Crystal  Space group  Case  Theory  Result  observed
Ti2Ru4SnGe  P4/mmm  -  HSE06  computed Eg 0.75 eV  -
TaWMo4Al2  R-3m  neutral Al-on-Mo antisite (8-fold site), 32-atom cell, from the pure elements  PET-MAD-S 1.6 (machine-learned potential)  formation energy E_f -0.70 eV  -
Mo8W2Nb  C2/m  -  r2SCAN  unit cell dimension a 13.05 angstrom; b-axis lattice constant 4.475 angstrom; unit-cell parameter c 6.897 angstrom; crystal density 11.68 g/cm3; avg. NN distance rNN 2.720 angstrom; β angle of the conventional unit cell 120.0 degrees  -
AlB2-type TiB2  P6/mmm  Ge substituting for Ti, 1 in 8  PBEsol  D(E) averaged from about 0.4 eV below to about 0.4 eV above EF 0.230 states/eV per atom  -
MnUBa2S5O  I4mm  -  SOGGA  magnetic moment per atom 0.50 μ_B/atom  -
CaLa2Ru  C2/m  (100) surface, 6.3 Å film  PBEsol  workfunction 2.73 eV  -
YSb4Te7  P-3m1  -  r2SCAN+D3(BJ)  D(E) averaged from about 0.4 eV below to about 0.4 eV above EF 0.388 states/eV per atom  -
Sc6YLa  P-6m2  neutral Sc vacancy defect (site 2 of 2), 24-atom cell, from the pure elements  r2SCAN  formation energy E_f 1.50 eV  -
Sb2SSeTe  C2/m  two-dimensional crystal, 1 layer  TM  computed Eg 0.50 eV  -
PdTa2Te6  C2/m  neutral Ta vacancy, 27-atom cell  r2SCAN+rVV10  avg. 1NN radial relaxation around the defect (+ outward, − inward) -0.020 angstrom; displacement d_max of the most displaced host atom 0.508 angstrom  -
(110) HfRb4Te4 surface  I-42m  20.9 Å film  HSE06  surface energy 0.18 J/m^2  -
SnMnFe2N  P4/mmm  -  LDA+SOC  largest local spin magnetic moment μ_spin 0.036 μ_B  -
akimotoite (MgSiO3)  -  -  r2SCAN+rVV10  computed largest energy gap near the Fermi level 7.120 eV; computed electronic gap between occupied and empty levels 7.120 eV  MgSiO3 (enstatite, Pbca): band gap = 8.8 eV (300 K, normal-incidence specular reflectance)
cubic perovskite TiSrO3  -  Mo atom occupying a Ti lattice site, 1 in 8  TM  substitution energy E_sub 4.16 eV  -
SnZn4Si3P8  C2  -  HSE06  mean atomic volume 19.9 Å^3/atom  -
(11-20) Sr2TeBr2 surface  P-3m1  9.5 Å film  WC  electron affinity (EA) 2.29 eV  -